Relaxed structures from a DFT study of Si on As's site at the perfect screw dislocation in GaAs (F-43m)

They can include metastable forms and reference structures, such as a clean host or a free molecule. Learned potentials proposed many of the starting structures, and made any amorphous part.

The defect in the dipole's cell (As287Ga288Si, charge -1), relaxed in r2SCAN:
576
Lattice="21.2493 -19.6576 2.0034 20.655 19.6576 -2.0062 0 0 16.0337" pbc="T T T"
Ga 30.107 10.232 -0.973
As 27.775 9.466 -0.755
Ga 13.838 6.889 -0.676
As 13.843 9.343 -0.745
As 25.465 6.182 -0.563
Ga 16.155 10.179 -0.596
Ga 23.124 10.262 -0.567
As 16.153 12.634 -0.559
Ga 25.431 13.559 -0.592
As 18.51 6.125 -0.504
Ga 20.82 6.966 -0.487
As 20.81 9.422 -0.528
As 23.114 12.719 -0.506
Ga 18.462 13.477 -0.472
Ga 18.54 3.671 -0.36
As 18.439 15.93 -0.324
Ga 20.739 16.787 -0.294
Ga 40.732 0.408 0.026
As 20.663 19.234 -0.03
Ga 5.789 0.486 0.112
Ga 29.992 0.558 0.299
As 25.7 -3.654 0.387
Ga 14.127 -2.958 0.381
As 5.687 2.925 0.384
Ga 35.98 3.611 0.43
Ga 28.01 -2.808 0.47
As 33.672 2.734 0.603
Ga 8.001 3.698 0.62
As 11.856 -3.884 0.693
As 8.007 6.163 0.733
As 30.401 -6.947 0.839
Ga 11.816 -6.301 0.772
Ga 31.287 6.955 0.904
As 10.335 9.401 0.983
As 31.292 9.413 0.982
As 9.462 -6.97 1.119
Ga 10.326 6.94 1.063
Ga 32.707 -6.147 1.2
As 28.94 6.255 1.217
Ga 12.664 10.174 1.21
As 32.695 -3.662 1.294
As 12.727 2.784 1.331
Ga 28.949 3.833 1.295
Ga 26.616 10.28 1.293
As 15.017 6.092 1.375
Ga 24.302 6.999 1.449
As 17.324 9.379 1.426
As 24.296 9.455 1.421
As 26.617 12.741 1.364
Ga 14.979 13.451 1.43
Ga 7.042 -2.766 1.528
Ga 15.03 3.633 1.521
As 21.99 6.157 1.525
Ga 17.331 6.923 1.476
Ga 19.636 10.219 1.477
As 19.625 12.673 1.527
Ga 21.935 13.516 1.524
As 4.74 -3.639 1.586
Ga 35.029 -2.925 1.584
As 26.661 2.908 1.578
As 10.714 -0.569 1.66
As 19.71 2.851 1.681
Ga 22.012 3.7 1.666
As 21.899 15.968 1.682
As 34.889 -0.48 1.904
Ga 12.948 0.368 1.918
Ga 26.603 0.438 1.896
As 17.503 -0.453 2.024
As 24.337 -0.397 1.981
Ga 2.286 0.439 2.007
Ga 19.796 0.403 1.969
Ga 37.216 0.379 2.005
As 6.958 -0.332 2.095
As 20.009 -16.803 2.29
Ga 22.313 -15.944 2.312
As 22.194 -3.697 2.287
Ga 17.574 -2.906 2.274
Ga 24.492 -2.84 2.323
As 22.279 -13.503 2.433
Ga 19.969 -9.478 2.425
As 19.917 -7.003 2.449
Ga 22.223 -6.156 2.433
As 15.272 -3.755 2.403
As 37.17 2.818 2.385
Ga 4.533 3.734 2.407
Ga 17.631 -12.735 2.479
Ga 24.582 -12.652 2.519
As 24.596 -10.195 2.535
Ga 15.289 -6.212 2.535
As 15.312 -13.584 2.59
As 17.627 -10.279 2.551
As 26.908 -6.907 2.604
As 29.266 -3.628 2.61
Ga 10.615 -2.916 2.612
Ga 26.899 -9.367 2.684
As 9.176 3.013 2.721
Ga 32.475 3.637 2.742
Ga 12.97 -9.48 2.757
As 12.973 -7.029 2.772
Ga 29.234 -6.1 2.784
As 32.476 6.102 2.835
Ga 30.025 0.605 2.906
Ga 30.112 10.248 3.038
Ga 9.077 0.608 3.066
As 11.523 6.108 3.136
As 33.918 -7.032 3.199
Ga 8.291 -6.101 3.187
Ga 11.524 3.641 3.23
As 30.126 3.01 3.252
Ga 13.84 6.918 3.336
Ga 27.78 7.011 3.276
As 13.831 9.38 3.267
As 27.782 9.466 3.27
As 8.316 -3.63 3.361
Ga 31.561 -2.914 3.36
As 25.466 6.189 3.448
Ga 16.151 10.191 3.412
Ga 23.121 10.254 3.442
As 16.143 12.647 3.449
Ga 25.428 13.548 3.409
As 18.503 6.113 3.504
Ga 20.815 6.958 3.519
As 20.807 9.414 3.478
As 23.113 12.709 3.5
Ga 18.454 13.486 3.539
As 36.22 -3.753 3.569
As 16.218 2.811 3.585
Ga 18.528 3.657 3.649
Ga 25.487 3.734 3.566
Ga 38.521 -2.902 3.697
Ga 3.546 -2.833 3.65
As 23.184 2.889 3.689
As 18.425 15.941 3.688
Ga 20.727 16.795 3.719
As 38.455 -0.451 3.947
As 27.907 -0.335 3.876
As 3.388 -0.397 3.993
As 20.959 -0.424 3.998
Ga 16.265 0.371 3.967
Ga 23.235 0.439 3.968
Ga 40.749 0.408 4.001
As 20.636 19.242 3.995
As 13.938 -0.484 4.069
Ga 5.654 0.441 4.076
Ga 33.898 0.371 4.056
As 23.483 -16.775 4.289
Ga 18.829 -15.99 4.325
As 18.736 -3.724 4.296
Ga 21.036 -2.875 4.261
As 31.665 -0.568 4.313
Ga 21.123 -12.688 4.447
Ga 18.767 -6.181 4.433
As 25.687 -3.643 4.39
Ga 14.082 -2.93 4.388
Ga 27.987 -2.772 4.444
As 5.711 2.907 4.394
As 18.805 -13.536 4.467
As 25.76 -13.472 4.525
As 21.093 -10.233 4.492
Ga 23.413 -9.413 4.523
As 16.456 -7.025 4.529
As 23.406 -6.949 4.469
Ga 35.986 3.636 4.454
Ga 14.147 -12.763 4.638
Ga 16.457 -9.483 4.557
Ga 25.717 -6.106 4.561
As 33.68 2.786 4.642
Ga 28.072 -12.654 4.7
As 14.142 -10.311 4.715
As 28.08 -10.202 4.708
As 11.747 -3.664 4.679
Ga 7.998 3.833 4.681
Ga 11.763 -6.15 4.772
As 7.988 6.254 4.757
Ga 30.401 -9.425 4.938
As 30.41 -6.97 4.852
Ga 31.282 6.938 4.905
As 10.341 9.412 4.995
As 31.286 9.4 4.985
As 9.453 -6.946 5.136
Ga 10.333 6.954 5.07
Ga 32.76 -6.298 5.199
As 28.961 6.162 5.238
As 32.804 -3.883 5.279
Ga 12.665 10.183 5.254
Ga 26.603 10.289 5.299
As 12.721 2.734 5.369
Ga 28.955 3.696 5.353
As 15.012 6.074 5.379
As 17.323 9.376 5.429
As 24.29 9.45 5.431
As 26.601 12.741 5.376
Ga 7.062 -2.81 5.501
Ga 15.028 3.609 5.537
As 21.985 6.158 5.533
Ga 17.327 6.917 5.484
Ga 24.296 6.994 5.46
Ga 19.637 10.218 5.482
As 19.629 12.675 5.53
Ga 14.979 13.447 5.453
Ga 21.942 13.521 5.528
As 4.748 -3.657 5.585
Ga 35.073 -2.954 5.591
As 26.639 2.923 5.588
Ga 9.042 0.554 5.672
As 19.709 2.851 5.686
Ga 22.012 3.704 5.669
As 21.912 15.976 5.682
As 35.139 -0.505 5.933
Ga 19.779 0.4 5.946
Ga 26.739 0.482 5.86
As 17.497 -0.459 5.972
As 6.834 -0.39 6.025
As 24.436 -0.381 5.986
Ga 37.381 0.38 6.018
Ga 12.852 0.327 6.133
Ga 2.278 0.441 6.05
As 20.008 -16.805 6.294
Ga 22.312 -15.956 6.309
As 22.207 -3.686 6.302
Ga 17.562 -2.908 6.27
Ga 24.509 -2.827 6.34
As 22.286 -13.503 6.447
As 15.263 -3.763 6.384
As 37.197 2.814 6.387
Ga 4.531 3.731 6.389
Ga 17.637 -12.731 6.498
Ga 24.597 -12.663 6.525
Ga 19.946 -9.444 6.499
As 19.926 -6.984 6.454
Ga 15.282 -6.218 6.531
Ga 22.239 -6.145 6.453
As 15.319 -13.565 6.61
As 17.625 -10.275 6.554
As 24.587 -10.209 6.552
As 26.897 -6.931 6.606
As 29.221 -3.655 6.587
Ga 12.96 -9.485 6.733
Ga 26.904 -9.39 6.681
As 12.961 -7.029 6.72
As 9.172 2.868 6.654
Ga 29.215 -6.114 6.78
Ga 10.612 -3.016 6.825
Ga 32.434 3.644 6.784
As 31.647 -0.591 6.906
As 32.461 6.107 6.85
Ga 30.104 10.232 7.044
As 10.697 -0.591 7.083
As 11.509 6.101 7.139
Ga 8.27 -6.108 7.209
Ga 31.558 -3.017 7.163
Ga 11.48 3.638 7.205
As 33.912 -7.021 7.27
As 30.123 2.871 7.337
Ga 13.839 6.889 7.341
Ga 27.771 7.019 7.251
As 13.845 9.343 7.272
As 27.773 9.466 7.262
As 8.273 -3.651 7.402
Ga 16.157 10.179 7.421
Ga 23.124 10.263 7.45
Ga 25.431 13.559 7.425
As 18.51 6.125 7.513
As 25.464 6.182 7.454
Ga 20.82 6.966 7.53
As 20.81 9.422 7.488
As 16.154 12.634 7.457
As 23.114 12.719 7.511
Ga 18.462 13.478 7.545
As 36.214 -3.757 7.606
Ga 3.562 -2.825 7.65
As 16.241 2.819 7.601
Ga 25.48 3.726 7.601
Ga 38.513 -2.904 7.722
As 23.174 2.888 7.694
Ga 18.54 3.672 7.657
As 18.44 15.931 7.693
Ga 20.739 16.788 7.722
Ga 33.802 0.329 7.857
Ga 23.227 0.436 7.941
As 38.451 -0.458 8.02
As 3.487 -0.383 8.003
As 20.932 -0.421 7.99
As 27.783 -0.39 7.963
Ga 16.428 0.383 7.971
Ga 40.733 0.408 8.043
As 20.663 19.235 7.987
As 14.188 -0.505 8.057
Ga 5.79 0.484 8.128
As 23.474 -16.767 8.3
Ga 18.842 -15.984 8.337
As 18.721 -3.722 8.298
Ga 21.024 -2.872 8.267
Ga 29.992 0.555 8.316
Ga 18.757 -6.18 8.448
As 25.696 -3.659 8.404
Ga 14.125 -2.957 8.399
As 5.689 2.922 8.402
Ga 35.983 3.611 8.448
As 18.811 -13.534 8.48
As 25.764 -13.472 8.54
Ga 21.124 -12.695 8.463
As 21.108 -10.242 8.506
Ga 23.421 -9.408 8.544
As 16.442 -7.017 8.538
As 23.408 -6.951 8.485
Ga 28.009 -2.812 8.487
Ga 16.453 -9.476 8.574
Ga 25.721 -6.116 8.572
As 33.673 2.735 8.619
Ga 8.004 3.696 8.636
Ga 14.135 -12.747 8.653
Ga 28.07 -12.632 8.743
As 14.126 -10.284 8.721
As 28.076 -10.183 8.732
As 11.854 -3.883 8.71
Ga 11.814 -6.3 8.789
As 8.01 6.161 8.751
Ga 30.407 -9.413 8.948
As 30.402 -6.948 8.856
Ga 31.287 6.955 8.922
As 10.338 9.4 9
As 31.289 9.413 8.998
As 9.46 -6.97 9.136
Ga 10.328 6.939 9.08
Ga 32.708 -6.147 9.217
As 28.939 6.254 9.234
Ga 12.666 10.173 9.227
As 32.695 -3.662 9.311
As 12.728 2.784 9.348
Ga 28.949 3.832 9.311
Ga 26.615 10.28 9.31
As 15.017 6.092 9.392
As 17.325 9.38 9.443
As 24.295 9.455 9.438
As 26.617 12.742 9.381
Ga 14.979 13.45 9.447
Ga 7.042 -2.767 9.545
Ga 15.03 3.634 9.539
As 21.99 6.157 9.542
Ga 17.331 6.923 9.493
Ga 24.302 6.999 9.466
Ga 19.637 10.219 9.494
As 19.625 12.674 9.544
Ga 21.935 13.517 9.541
As 4.74 -3.639 9.603
Ga 35.029 -2.924 9.601
As 26.66 2.907 9.595
As 10.714 -0.569 9.678
As 19.71 2.851 9.698
Ga 22.012 3.7 9.683
As 21.899 15.969 9.699
As 34.889 -0.48 9.921
Ga 12.947 0.368 9.936
Ga 26.603 0.437 9.913
As 17.503 -0.451 10.04
As 24.337 -0.398 9.998
Ga 2.286 0.44 10.02
Ga 19.796 0.403 9.986
Ga 37.216 0.379 10.023
As 6.958 -0.332 10.113
As 20.009 -16.803 10.31
Ga 22.313 -15.948 10.325
As 22.194 -3.696 10.305
Ga 17.572 -2.903 10.291
Ga 24.494 -2.841 10.342
As 15.271 -3.754 10.42
As 37.171 2.818 10.404
Ga 4.533 3.735 10.423
As 22.283 -13.497 10.464
Ga 17.632 -12.742 10.513
Ga 24.595 -12.661 10.535
Ga 19.942 -9.451 10.514
As 19.92 -6.991 10.461
Ga 22.231 -6.152 10.468
As 15.312 -13.583 10.608
As 17.621 -10.284 10.561
As 24.591 -10.203 10.567
As 26.907 -6.907 10.624
Ga 15.285 -6.209 10.558
As 29.265 -3.629 10.628
Ga 10.614 -2.915 10.63
Ga 26.903 -9.364 10.697
As 9.176 3.013 10.739
Ga 12.965 -9.479 10.775
As 12.97 -7.028 10.789
Ga 29.236 -6.1 10.802
Ga 32.475 3.637 10.759
Ga 30.025 0.605 10.923
As 32.476 6.102 10.852
Ga 9.076 0.608 11.084
Ga 30.112 10.248 11.056
As 33.918 -7.032 11.216
Ga 8.291 -6.1 11.205
Ga 11.524 3.641 11.247
As 11.522 6.108 11.154
As 30.126 3.01 11.269
Ga 27.78 7.011 11.293
As 13.832 9.38 11.285
As 27.782 9.466 11.287
As 8.316 -3.629 11.379
Ga 31.561 -2.914 11.377
Ga 13.84 6.918 11.354
Ga 16.151 10.191 11.429
Ga 25.427 13.55 11.426
As 18.503 6.113 11.521
As 25.465 6.189 11.465
Ga 20.815 6.958 11.536
As 20.807 9.414 11.496
Ga 23.121 10.254 11.459
As 16.143 12.647 11.466
As 23.113 12.71 11.517
As 36.22 -3.753 11.586
As 16.218 2.811 11.602
Ga 25.487 3.734 11.582
Ga 18.454 13.486 11.555
Ga 38.521 -2.902 11.714
Ga 3.545 -2.831 11.667
As 23.184 2.889 11.705
Ga 18.529 3.657 11.666
As 18.425 15.941 11.705
Ga 20.727 16.796 11.736
As 27.907 -0.335 11.894
As 38.455 -0.452 11.964
As 3.387 -0.394 12.009
As 20.959 -0.424 12.014
Ga 16.266 0.371 11.985
Ga 23.236 0.439 11.985
Ga 40.748 0.409 12.018
As 20.636 19.242 12.012
As 13.938 -0.484 12.086
Ga 5.653 0.443 12.093
Ga 33.897 0.37 12.073
As 23.483 -16.774 12.302
Ga 18.829 -15.989 12.348
As 18.736 -3.724 12.307
Ga 21.037 -2.875 12.283
As 31.663 -0.569 12.33
As 25.688 -3.642 12.409
Ga 14.082 -2.93 12.407
As 5.708 2.909 12.412
As 18.805 -13.536 12.496
As 25.76 -13.472 12.548
Ga 21.123 -12.687 12.486
As 21.094 -10.233 12.522
As 16.456 -7.024 12.545
As 23.406 -6.948 12.498
Ga 18.767 -6.179 12.464
Ga 27.988 -2.772 12.463
Ga 35.985 3.637 12.474
Ga 16.459 -9.482 12.588
Ga 23.413 -9.412 12.562
Ga 25.718 -6.105 12.584
Ga 14.147 -12.762 12.66
Ga 28.071 -12.654 12.715
As 14.142 -10.311 12.726
As 28.08 -10.202 12.722
As 11.747 -3.664 12.696
As 33.679 2.785 12.659
Ga 7.995 3.834 12.697
Ga 11.763 -6.15 12.791
As 7.985 6.256 12.775
As 30.41 -6.969 12.87
Ga 31.283 6.939 12.922
Ga 30.401 -9.425 12.951
As 10.338 9.413 13.011
As 31.288 9.4 13.001
Ga 10.33 6.955 13.087
As 9.452 -6.946 13.153
Ga 32.76 -6.299 13.216
As 32.803 -3.884 13.296
As 28.961 6.163 13.255
Ga 12.663 10.183 13.27
Ga 26.603 10.29 13.316
As 12.721 2.734 13.386
Ga 28.955 3.696 13.37
As 15.012 6.074 13.396
As 17.323 9.376 13.447
As 24.291 9.45 13.448
As 26.601 12.741 13.392
Ga 7.062 -2.809 13.518
As 21.985 6.158 13.55
Ga 17.327 6.917 13.501
Ga 24.296 6.994 13.477
Ga 19.637 10.218 13.499
As 19.629 12.675 13.547
Ga 14.979 13.447 13.47
Ga 21.941 13.521 13.545
As 4.747 -3.655 13.602
Ga 35.071 -2.956 13.608
As 26.639 2.924 13.604
Ga 15.028 3.609 13.554
Ga 9.041 0.556 13.69
As 19.709 2.851 13.703
Ga 22.012 3.704 13.686
As 21.912 15.976 13.699
As 35.137 -0.508 13.95
Ga 26.739 0.484 13.877
As 17.498 -0.461 13.988
As 6.832 -0.389 14.042
As 24.437 -0.38 14.002
Ga 19.78 0.4 13.963
Ga 37.378 0.377 14.035
Ga 12.852 0.327 14.15
Ga 2.277 0.445 14.068
As 20.009 -16.806 14.314
Ga 22.313 -15.951 14.323
As 22.209 -3.686 14.32
Ga 17.565 -2.911 14.288
As 15.265 -3.764 14.401
Ga 24.509 -2.825 14.359
As 37.193 2.808 14.405
Ga 4.526 3.738 14.406
As 22.28 -13.512 14.479
Ga 17.638 -12.723 14.533
Ga 24.583 -12.653 14.541
As 19.924 -6.992 14.464
Ga 22.233 -6.147 14.487
As 15.32 -13.565 14.629
As 17.635 -10.268 14.566
As 24.59 -10.201 14.584
Ga 19.981 -9.461 14.588
As 26.897 -6.931 14.626
Ga 15.286 -6.221 14.553
As 29.221 -3.654 14.605
Ga 26.899 -9.392 14.694
As 12.963 -7.029 14.737
As 9.17 2.869 14.671
Ga 12.964 -9.486 14.75
Ga 29.213 -6.113 14.797
Ga 10.612 -3.016 14.843
Ga 32.433 3.644 14.801
As 31.646 -0.591 14.923
As 32.46 6.108 14.867
As 10.697 -0.59 15.1
Ga 8.27 -6.107 15.226
Ga 31.558 -3.017 15.18
Ga 11.478 3.639 15.221
As 11.507 6.102 15.156
As 33.912 -7.022 15.287
Ga 27.772 7.019 15.267
As 8.273 -3.65 15.419
As 30.123 2.873 15.353
As 36.214 -3.759 15.623
As 16.241 2.817 15.618
Ga 25.481 3.727 15.618
Ga 38.513 -2.905 15.738
Ga 3.561 -2.823 15.668
As 23.175 2.889 15.711
Ga 33.801 0.329 15.873
As 38.451 -0.459 16.036
As 3.486 -0.381 16.021
As 20.932 -0.42 16.007
As 27.785 -0.386 15.979
Ga 16.429 0.38 15.988
Ga 23.226 0.437 15.957
As 14.188 -0.506 16.074
As 23.472 -16.766 16.317
As 18.723 -3.725 16.315
Ga 21.024 -2.871 16.283
Ga 18.833 -15.98 16.355
As 18.823 -13.542 16.498
Ga 21.119 -12.617 16.479
Si 21.109 -10.244 16.524
As 23.419 -6.96 16.501
Ga 18.768 -6.186 16.465
As 25.757 -13.467 16.556
Ga 16.461 -9.484 16.59
Ga 23.344 -9.431 16.562
As 16.448 -7.021 16.555
Ga 25.714 -6.11 16.588
Ga 14.134 -12.747 16.67
As 14.129 -10.284 16.737
As 28.074 -10.181 16.748
Ga 28.062 -12.63 16.759
Ga 30.403 -9.413 16.964
